Computed values

Formula; Case; Theory; Remark; C_Q(¹⁷O) [MHz]
amorphous InGaZnO4 of low density (4.75 g/cm³); O atom (bonded to 1 In, 1 Ga and 1 Zn at 1.82 to 2.19 Å), defect-free, quenched sample 1; r²SCAN with semicore states; "such values missed their lab check; a learned potential made the glass"; 5.23